At the r2SCAN+rVV10 level, a surface Cu atom (bonded to 9 Cu, and to N of the adsorbate; 0.1 Å above the adsorbate-free surface's top heavy atom; one of 2 alike) beside intact adsorbed benzotriazole on adsorbate-free Cu (111) facet (θ = 1.14 nm⁻²) shows a minimum Cu–Cu bond length of 2.50 angstrom, a longest Cu–Cu bond length of 2.60 angstrom and a Cu–N bond length to the adsorbate of 2.07 angstrom.